Simulation summary

binary-encounter-Bethe (BEB) theory on G0W0 levels//ωB97X-D3(BJ) gives gaseous CHF2Br (name: bromodifluoromethane) (remark: not checked against measurements) a total electron-impact ionization cross section at 100 eV of 8.05 Å², a total electron-impact ionization cross section at 200 eV of 6.76 Å², a total electron-impact ionization cross section at 500 eV of 4.18 Å² and a total electron-impact ionization cross section at 1000 eV of 2.59 Å². rev-vdW-DF2 predicts that Cl loss from Al(CH3)2Cl* to give Al(CH3)2* and Cl* on the Al-terminated (100) facet of RuAl already carrying 14.9 Al adatoms per nm² (1.07 nm² cell) (remark: this method missed its lab check on clean surfaces' barriers; the layer is metastable) has an activation barrier from the adsorbed reactant of 0.28 eV, an energy of the transition state relative to the gas-phase reactant of -0.92 eV and an energy of the transition state less that on the clean surface, both relative to the gas of 0.32 eV. r²SCAN on HSE06 geometries predicts that a Rh interstitial (Rh_i) in monoclinic hafnia (charge +2, spin 1/2, about Ci symmetry, nucleus: O with 1 Rh at 2.00 Å and 3 Hf at 2.13 to 2.21 Å, 2.0 Å from the atom with the most spin, mean of 2 alike) (remark: in a test radical the isotropic part was over 25% off the all-electron value) has an isotropic ¹⁷O hyperfine coupling a of -4.29 MHz and an axial ¹⁷O hyperfine coupling b (A∥ = a + 2b) of -3.68 MHz. RPBE//r²SCAN+rVV10 gives the reaction Li* + F* + Htfac(g) → Li vacancy + Li(tfac)(g) + HF(g) (tfac = trifluoroacetylacetonate) at a top Li atom (originally bonded to 5 F) on LiF(100) facet (1.18 nm² cell) (remark: r2SCAN+rVV10 missed its lab check on which materials etch) an overall reaction energy per atom removed of 2.45 eV. r²SCAN+rVV10 predicts that the etch step (*C)3Si• + HF(g) → (*C)3SiF + H(g) (the dangling bond taking F from HF) on 4H-SiC(0001) with a monolayer of H (one on each outermost Si atom) (0.98 nm² cell) (remark: this method missed its lab check on barriers; a lower path may exist; on the hexagonally stacked one of this polytype's two terraces; semilocal DFT tends to lower or remove radicals' barriers) has an activation barrier (from the adsorbed state) of 0.89 eV, a transition-state energy (relative to the separated reactants) of 0.68 eV and a reverse barrier (from the adsorbed products) of 1.25 eV. RPBE//rev-vdW-DF2 predicts that CH3CH2OH on I-precovered Mo(110) (5.3 I/nm²) (1.12 nm² cell) (remark: the same calculation in rev-vdW-DF2 missed its lab check on clean surfaces; the layer rearranges into a higher form than its reference, and a lower one may exist) has an adsorption energy (negative if bound) of 0.12 eV and a change in adsorption energy from the clean surface (positive if weaker) of 0.26 eV. HSE06 gives substitutional Hf at the Si site near the interface between SiO2 and the polar faces of 4H-SiC (2.5 Å into the amorphous SiO2 from interface 2, the C face, (000-1), of 4H-SiC against SiO2, at a site bonded to 1 C + 3 O) (remark: one site in one model; its rebonding leaves an atom further out short of a bond; this method missed its lab check) an isotropic C-13 hyperfine coupling of the atom with the most spin (charge state +1) of 101.4 MHz. PBEsol ΔSCF on r²SCAN+rVV10 geometries predicts that a Si atom (in C2H8NSi; bonded to 2 H and N, and to N of the surface) of reacted SiH3(NMe2) (split into C2H8NSi (on N and Si) and H (on Si)) on clean β-Si3N4(0001) surface (coverage 0.67 per nm²) (remark: not checked against measurements; the surface is metastable, as it has a lower form; other products may be lower) has a core-level Si 2p3/2 binding-energy shift (relative to Si bonded to 3 H and N in gaseous SiH3(NMe2)) of 0.67 eV. HSE06 on r²SCAN geometries predicts that an O atom (bonded to 1 In and 3 Zn; 2.75 Å from the defect) at interstitial H (charge +1; as a hydroxyl; nearest metals Zn at 2.4 Å, In at 2.5 Å, Zn at 2.5 Å, In at 2.6 Å and Zn at 3.0 Å) in amorphous In-Zn oxide (In:Zn = 1:3) (remark: such values missed their lab check; a learned potential made the glass) has a quadrupole coupling C_Q of ¹⁷O of -2.84 MHz. HSE06 (partly with r²SCAN force constants) + T-matrix and Boltzmann transport predicts that a Rh dopant on an In site (RhIn) in ZnInGaO4 (indium gallium zinc oxide) (#160) (ordered model, neutral, averaged over directions) (remark: the same calculation in r2SCAN missed its lab check; the real, disordered material conducts heat much less well) has a threshold defect concentration (lowering the lattice thermal conductivity at 300 K by 10%) of 2.5e+20 cm⁻³. LAK on r²SCAN geometries gives a Ga atom (bonded to 5 O; 3.89 Å from the defect) at interstitial H (charge -1; as H on metal; nearest metals Ga at 1.6 Å, Zn at 1.9 Å, Ga at 3.0 Å, Ga at 3.2 Å and Ga at 3.2 Å) in amorphous gallium zinc oxide with an atomic Ga:Zn ratio of 5:1 (remark: such values missed their lab check; a learned potential made the glass; usually not the lowest form at this charge) a quadrupole coupling C_Q of ⁷¹Ga of -21.2 MHz. r²SCAN ΔSCF on r²SCAN+rVV10 geometries predicts that an O atom (bonded to C, and to Ti of the surface; one of 2 alike) of intact adsorbed Mo(CO)6 on bare, unpassivated (101) surface of the anatase polymorph of TiO2 (coverage 0.86 per nm²) (remark: its lab check passed, but had no case like this) has a core-level O 1s binding energy (from the vacuum level of the adsorbate-free surface, calibrated to one measured line) of 539.47 eV, a core-level O 1s binding-energy shift (relative to the substrate's own line) of 3.89 eV, an initial-state part of the O 1s shift (relative to the substrate's own line) of 2.71 eV and a final-state (screening) part of the O 1s shift (relative to the substrate's own line) of 1.18 eV. r²SCAN+rVV10 + spin-orbit coupling gives F on As's site in free-standing monolayer arsenene (buckled honeycomb) (remark: depends on the cell's size; the same atoms are lower as another defect; such values missed their lab check) a transition level above valence band (+1/0) of -0.38 eV, a transition level below conduction band (+1/0) of 2.18 eV and a transition level relative to the vacuum level (+1/0) of -5.93 eV. r²SCAN+rVV10 gives one N atom on free-standing monolayer 1H-WS2 with two S vacancies, one in each face and as close as they can be (at the transition state for passing through) (remark: bonds of the sheet break open) a distance from the sheet's mid-plane of 0.00 Å, a Bader charge of N of -1.41 e, a magnetic moment in the PAW sphere of N of 0.05 μB, a shortest distance from the guest N to the sheet's W of 1.92 Å, a largest displacement of an atom of the sheet of 0.37 Å and a deformation energy of the sheet of 1.58 eV. r²SCAN ΔSCF gives Ga on As's site next to interstitial Li in zinc-blende GaAs (F-43m) (charge -1, atom: Li with 7 Ga at 2.43 to 2.94 Å and 3 As at 2.56 Å, part of the defect) (remark: such values missed their lab check, which had only other elements; one k-point can split like atoms by about 0.3 eV) a core-level Li 1s binding-energy shift (relative to Li on Ga's site at charge -2) of 2.16 eV, an initial-state part of the Li 1s shift (relative to Li on Ga's site at charge -2) of 2.11 eV and a final-state (screening) part of the Li 1s shift (relative to Li on Ga's site at charge -2) of 0.05 eV. r²SCAN+rVV10 predicts that a Cl atom (bonded to 3 La of the surface) of reacted SiMe3Cl (split into C3H9Si (on O) and Cl (on La)) on bare hexagonal La2O3(0001) (coverage 0.83 per nm²) (remark: other products may be lower) has a shortest bond length Cl-La (to the surface) of 2.97 Å, a longest bond length Cl-La (to the surface) of 3.43 Å and a height above the adsorbate-free surface's top heavy atom of 1.6 Å. HSE06 on r²SCAN geometries predicts that an H atom (neighbours Ga at 1.65 Å (which has 3 O), Zn at 1.71 Å (3 O); nearest O at 2.80 and 2.81 Å) at an O vacancy holding two H (charge 0; as two H on metals; the missing O was bonded to 1 Ga and 3 Zn; nearest metals Ga at 1.8 Å, Zn at 2.0 Å, Zn at 2.7 Å, Zn at 2.8 Å and Zn at 3.1 Å) in amorphous gallium zinc oxide with an atomic Ga:Zn ratio of 1:5 (remark: such values missed their lab check, which had only other elements; a learned potential made the glass) has a quadrupole coupling C_Q of ²H of 0.066 MHz and a field-gradient asymmetry η of 0.51. r2SCAN predicts that Y on Sn's site next to Y on Sn's site in α-SnO (P4/nmm) (charge +2, atom: Y with 5 O at 2.12 to 2.25 Å, part of the defect) has a Bader charge of Y (ground state) of 2.18 e. DD-PBE0 + transition-state theory with r²SCAN prefactors gives H interstitial in 2:2:1 (In:Ga:Zn) amorphous In-Ga-Zn oxide (mean over sites) (remark: a learned potential made the glass; not checked against measurements; leaves out hops that are too fast for the theory, which lowers the mean) a log10 of the lowest-barrier hop's rate per second (charge +1, the proton moves to another O, at 250 °C) of 7.1 and a log10 of the lowest-barrier hop's rate per second (charge +1, the proton moves to another O, at 400 °C) of 8.4. PBEsol gives rhenium diffusion in the Rh lattice (remark: the same calculation in r2SCAN missed its lab check; not relaxed in its magnetic state) an energy of the pair of substitutional Re and a vacancy on Rh sites above the most stable state of Re there of 1.99 eV. r²SCAN molecular dynamics gives one impact of a neutral 25 eV H atom on adsorbate-free TiN(100) (incident along the normal, on a line that passes 1.08 Å from N at the top and 1.12 Å from Ti 0.2 Å below the top, slab at 0 K, depths below the host's highest atom, negative above it) (remark: one trajectory, not a mean; leaves out the loss to the electrons, which may be larger) a distance from the projectile to its nearest atom (at 5.7 fs) of 1.36 Å, a distance from the projectile to its nearest atom (at 6.8 fs) of 0.91 Å, a distance from the projectile to its nearest atom (at 19.5 fs) of 1.03 Å, a distance from the projectile to its nearest atom (at 25.6 fs) of 0.54 Å, a distance from the projectile to its nearest atom (at 33.3 fs) of 0.93 Å and a distance from the projectile to its nearest atom (at 49.1 fs) of 1.10 Å. HSE06 on r²SCAN geometries predicts that an O atom (bonded to 1 In and 2 Ga at 1.86 to 2.18 Å) in non-crystalline In–Ga–Zn oxide with [In]:[Ga]:[Zn] = 5:1:3 (defect-free, quenched sample 6) (remark: such values missed their lab check; a learned potential made the glass; the sign means little, as η is near 1) has a quadrupole coupling C_Q of ¹⁷O of -4.93 MHz. optB88-vdW//rev-vdW-DF2 predicts that CCHCH2O* → CH2CHC* + O* on Pt(111) (remark: not checked against measurements) has a reaction energy (each species adsorbed separately) of -0.09 eV. r²SCAN on HSE06 geometries gives the Zr-Zn pair (ZrGa–ZnGa) in monoclinic gallium(III) oxide (charge +1, spin 1/2, on the Ga site with 4 O at a mean 1.84 Å and the Ga site with 6 O at a mean 2.00 Å, about C1 symmetry, nucleus: Ga with 4 O at 1.83 to 1.87 Å, 3.19 Å from the atom with the most spin) (remark: the isotropic part lacks core polarization; in a test radical the isotropic part was over 25% off the all-electron value) an isotropic ⁶⁹Ga hyperfine coupling a of -35.2 MHz and an axial ⁶⁹Ga hyperfine coupling b (A∥ = a + 2b) of 0.80 MHz. B3LYP-D4/C-PCM with no outer waters gives the aqueous species TaO(C9H6NO)(OH)3⁻ (distorted octahedral, singlet, ligand bound by 1 phenolic O and 1 ring N; ligand, in any protonation state: 8-hydroxyquinolinate) a O-H bond length of the most positive H of 0.967 Å, a zero-point energy of 448.6 kJ/mol and a coordination number of Ta of 6. rev-vdW-DF2 gives the band of the rock of AsH2 bonded to Si (one mode per cell) at the reacting site after the step AsH3(g) → AsH2* + H* (at the two atoms of one dimer (bare Si and bare Si)) on Si0.25Ge0.75(001)-2×1 (clean) (2.5 nm² cell) (remark: not checked against measurements; the product may have lower forms) an infrared intensity (per cell, field normal to the surface) of 1.7 km/mol. r2SCAN gives a vacancy of O next to a vacancy of O in α-quartz SiO2 (P3221) (net spin 1 μB at charge +1 and 0 μB at charge 0, in a metastable form at charge +1) (remark: one charge is never the lowest (negative U); such energies were too low in their lab check) a vertical emission energy if radiative (electron capture at charge +1) of 3.60 eV and a vertical photoionization energy (hole release from charge +1) of 3.01 eV. harmonic transition-state theory on r²SCAN+rVV10//rev-vdW-DF2 predicts that the reaction AlH(CH3)2* → AlH(CH3)* + CH3* on Al/Co-terminated CoAl(110) precovered with 3.3 CH2CHCH2 per nm² (0.91 nm² cell) (remark: the same calculation in rev-vdW-DF2 missed its lab check on clean surfaces' barriers; the saddle has no imaginary mode on a rigid slab; the energy of spin polarization is rev-vdW-DF2's; the barrier may be too low, as DFT didn't follow the whole path; the slab's lower magnetic state isn't used) has a log10 of the forward rate constant in s⁻¹ (200 °C) of 2.3, a log10 of the forward rate constant in s⁻¹ (300 °C) of 4.1, a log10 of the forward rate constant in s⁻¹ (400 °C) of 5.3, a log10 of the backward rate constant in s⁻¹ (300 °C, per site at unit coverages) of -4.6 and a log10 of the reaction probability per collision from the gas (300 °C, if the layer doesn't block it) of 0.0. r2SCAN predicts that an O atom (bonded to 3 In and 1 Zn at 1.96 to 2.22 Å) in amorphous indium zinc oxide with an atomic In:Zn ratio of 5:1 (defect-free, quenched sample 3) (remark: such values missed their lab check; a learned potential made the glass) has a quadrupole coupling C_Q of ¹⁷O of -2.19 MHz and a field-gradient asymmetry η of 0.45. rev-vdW-DF2 gives Ni(CH2CHCH2)2 adsorbed on the Si-terminated (111) face of NiSi2 after preadsorption of 5.2 CH2CHCH2 species per nm² (1.15 nm² cell) (remark: this method missed its lab check on clean surfaces; the surface itself rearranges; it may split as it lands; the layer has a lower arrangement that the search missed; the search may have missed a lower arrangement of the layer) an adsorption energy (negative if bound) of -0.59 eV. ωB97M-V/C-PCM//B3LYP-D4 predicts that the cleavage of the Si–N bond of the silicon nitride cluster model SiF3-NHSiH3 by HF in aqueous solution (1 further explicit water, etchant at 1 mol/L, associative path) (remark: this method missed its lab check; no saddle was found, so a constrained structure stands in for it) has a Gibbs energy of the fourth transition state relative to the separated reactants (Si-N breaks, 25 °C) of 10.1 kJ/mol. PBEsol predicts that the open step edge parallel to [11-2] between (111) terraces of Ni (nickel) (#225) (unreconstructed, one layer high) (remark: not checked against measurements; fitted to a few narrow terraces) has a step-step repulsion coefficient A (in an energy per length of A/w² for terraces of width w) of 146 meV Å.